Hf1 O4 Zr1 (Pc, monoclinic), Ti–La defect pair (TiHf–LaZr), polar orthorhombic phase, Hf and Zr in alternate (001) planes, charge -1, atom: Ti with 7 O at 1.85 to 2.42 Å, part of the defect / PBEsol ΔSCF on r2SCAN geometries (remark: such values missed their lab check, which had only other elements) / Ti 2p core-level shift with respect to Ti_Hf in the 0 charge state: -0.31 eV
4H-SiC, Ti–C defect pair (TiSi–CSi), 4H polytype, charge 0, on the Si site with 4 C at 1.88 to 1.89 Å, atom: Ti with 4 C at 1.99 to 2.04 Å, part of the defect / PBEsol ΔSCF on r2SCAN geometries (remark: such values missed their lab check, which had only other elements) / Ti 2p core-level shift with respect to Ti_Si in the 0 charge state: -0.04 eV
TiN(001)/m-HfO2(010)/TiN(001) (+7.5 O/nm²), Ti atom (bonded to 6 N at 1.96 to 2.34 Å; bonded to the added N; 0.3 Å into the electrode from the electrode's outer plane) at N on O's site (1.5 Å into the monoclinic HfO2(010) from the electrode's outer plane) in a stack / PBEsol ΔSCF on r2SCAN geometries (remark: atoms' shifts narrowly missed their lab check; one small model of the interface; includes a wider rearrangement of the stack) / Ti 2p BE shift vs. the same atom without the defect: -0.57 eV / Ti 2p initial-state shift referenced to the same atom without the defect: -0.47 eV / final-state component of the Ti 2p CLS vs. the same atom in the defect-free cell: -0.10 eV
TiN(001)/ZrO2(010)/TiN(001) heterostructure with ZrO2 in the monoclinic phase, Ti atom (bonded to 4 N at 2.04 to 2.14 Å and 1 O at 2.23 Å; 3.3 Å from the defect's centre; in the electrode's outer plane) at Al on N's site (2.4 Å into the monoclinic ZrO2(010) from the electrode's outer plane) in a stack / LAK ΔSCF on r2SCAN geometries (remark: atoms' shifts narrowly missed their lab check; one small model of the interface; the stack has a lower, rebuilt form; includes a wider rearrangement of the stack; atoms move off their sites; the stack's own moments are left out) / Ti 2p BE shift vs. the same atom without the defect: -0.38 eV